Simulation summary

## dissociation of adsorbed SiF3CH3 into adsorbed CH3 and SiF3 on Si-terminated ZrSi2(021) (lattice parameters c < a < b)
rev-vdW-DF2 results
length of the breaking C-Si bond in the transition state: 2.20 Å
abs(ν_imag) at the TS, rigid slab: 188 cm-1
Q_ads^TS (Bader, net): -0.60 e
ZPE(TS) − ZPE(reactant state): -0.04 eV